DFT results

monoclinic HfO2 in P21/c, S on O's site next to S on O's site, charge -1, spin 1/2, on the O site with 3 Hf at a mean 2.08 Å and the O site with 3 Hf at a mean 2.08 Å, about C1 symmetry, nucleus: Hf with 7 O at 2.07 to 2.29 Å, 3.09 Å from the atom with the most spin
functional: HSE06
Voronoi atomic spin population ρ: 0.198 electrons
s-orbital spin population in the atom's PAW sphere: 0.001 electrons
spin-up minus spin-down p occupation in the atom's PAW sphere: 0.003 electrons
d-projected spin magnetization within the atom's PAW sphere: 0.168 electrons

α-quartz silicon(IV) oxide in P3₂21, No. 154, Ga_Si-Kᵢ, lowest formation energy configuration for each q
functional: HSE06
remark: the supercell may bias an open shell's anisotropy; depends on the cell's size; not checked against measurements
slope of defect formation energy vs. (001) biaxial tensile strain, charge state +1, Fermi level at VBM: -179 meV/%
dE_f/dε for uniaxial stress ∥ [100] (ε > 0 in tension, q = +1, EF = E_VBM, min. over orientations): -118 meV/%
maximum strain derivative of the defect formation energy over orientations, uniaxial tension along [100], charge state +1, Fermi level at the VBM: -32 meV/%

loss of one H atom from adsorbed N₂H₄ to the Mo(321) surface, leaving NH₂NH* and H*, at a bromine precoverage of 6.3 atoms per nm², slab cell with a surface area of 1.11 nm²
functional: harmonic transition-state theory on rev-vdW-DF2
remark: this method missed its lab check on clean surfaces' barriers; the barrier may be too high, as the path starts above the reactants' lowest state; any barrier to entering the layer is left out
log10 γ (reaction probability per gas-phase collision with the surface, no blocking by the layer, 300 °C): 0.0

A-lanthanum sesquioxide, point defect Rh_La
functional: r2SCAN
remark: this charge state isn't settled
Bader charge of the Rh atom in charge state +5: 1.95 e

Si–O bond cleavage in Si(OH)F₂-OSiH₃ (a cluster model of SiO₂) by HF in aqueous solution, plus 4 explicit H2O, etchant conc. 1 M, proceeding associatively
functional: ωB97M-V/SMD//B3LYP-D4
remark: this method missed its lab check
ΔEel(separated reactants → reactant complex): -35.8 kJ/mol
TS1 electronic energy relative to infinitely separated reactants (Si-F bond forming, H transferring): -28.4 kJ/mol
relative electronic energy of the adduct intermediate (separated reactants set to zero): -68.4 kJ/mol
electronic energy ΔEel of the second TS (H transfer with rupture of the Si–O bond) referenced to the infinitely separated reactants: -25.9 kJ/mol
ΔEel(separated reactants → product complex): -55.0 kJ/mol

aqueous conversion of [Ba(C6H5O7)(H2O)5]⁻ (distorted dodecahedral, singlet, ligand bound by 1 alcohol OH and 2 carboxyl O, protonated at coordinated alcohol O) to [Ba(C6H5O7)(H2O)4]⁻ (capped trigonal prismatic, singlet, ligand bound by 1 alcohol OH and 2 carboxyl O, protonated at coordinated alcohol O), balanced by liquid water; ligand, in any protonation state: citrate
functional: r2SCAN-D4/SMD//B3LYP-D4 with no outer waters
remark: not checked against measurements
standard-state Gibbs free energy change (25 °C): 8.8 kJ/mol

bare (100) face of TiN, Cl atom (bonded to Ti of the surface) of the adsorbed product of the step ZrCl4 → ZrCl3* + Cl*, at a coverage of 0.86/nm²
functional: RPBE ΔSCF on r2SCAN+rVV10 geometries
remark: its lab check passed, but had no case like this; the product may have lower forms
BE(Cl 2p3/2) relative to the Fermi edge with single-line experimental calibration: 198.05 eV

Si–N bond cleavage by HF together with H₃O⁺ in the silicon nitride cluster model Si(NHSiH₃)(OH)₂-NHSiH₃ in aqueous solution, reactants plus 3 explicit H2O, preformed etchant complex conc. 1 M, associative mechanism
functional: ωB97M-V/SMD//B3LYP-D4
remark: this method missed its lab check
electronic energy of the second reaction intermediate (adduct) measured from the reactants at infinite separation: -106.1 kJ/mol
electronic energy ΔE of the second TS (transfer of H) measured from the separated reactants: -91.4 kJ/mol
relative electronic energy of intermediate 3 (adduct, separated reactants as zero): -132.9 kJ/mol

indium gallium zinc oxide in P2/m, No. 10, Si_Ga-V_Ga, ordered-cation model, N↑ − N↓ equivalent to 1 μB at q = +1 and 0 μB at q = 0
functional: HISS + one-dimensional multiphonon theory with HSE06 coupling
remark: one charge is never the lowest (negative U); other routes probably dominate; such values missed their lab check badly, and real capture can be far faster
electron capture cross section by direct multiphonon emission at room temperature for the defect in charge state +1: 5.2e-17 cm²

solid Cu2(C6H6F9O3P)4(O2CCF3)2 (C6H6F9O3P has SMILES FC(F)(F)COP(OCC(F)(F)F)OCC(F)(F)F), molecular solid with P21/c symmetry, 2-formula-unit primitive cell, idealized ordered version of a disordered crystal
functional: r2SCAN-D4//rev-vdW-DF2
remark: the same calculation in rev-vdW-DF2 missed its lab check on differences between like compounds; melting and decomposition are ignored; this method overstates metal-organics' vapor pressures, on average over tenfold; a very soft mode may overstate the entropy and pressure
decimal logarithm of the saturated vapour pressure in Pa at 25 °C: -8.5
decimal logarithm of the saturated vapour pressure in Pa at 150 °C: 0.4
decimal logarithm of the saturated vapour pressure in Pa at 200 °C: 2.7
decimal logarithm of the saturated vapour pressure in Pa at 250 °C: 4.6
solid–vapour equilibrium temperature at 1 Torr: 460 K

V_O near the amorphous-Al₂O₃/ZnO(11-20) interface, 5.6 Å deep in ZnO, measured from interface 2, 4-fold coordinated by Zn
functional: TASK
remark: one site in one model; shallow levels aren't counted
thermodynamically stable charge state for EF at the ZnO valence band maximum: 2 e
q(EF = E_CBM), ZnO: 0.00 e

amorphous In-Ga-Zn oxide (In:Ga:Zn = 2:1:3), Zn atom (bonded to 3 O and 1 H; to 4 O without the defect; 1.80 Å from the defect) at an O vacancy holding one H (charge -1; as H on metal; the missing O was bonded to 2 In and 1 Ga; nearest metals In at 1.9 Å, Ga at 1.9 Å, In at 2.4 Å, Zn at 2.6 Å and Zn at 3.3 Å)
functional: HSE06 on r2SCAN geometries
remark: such values missed their lab check; a learned potential made the glass; it may ionize in a larger cell; metals trap two of the electrons, and in HSE06 such forms are almost never as stable as charge +1
⁶⁷Zn quadrupolar coupling constant C_Q: 26.1 MHz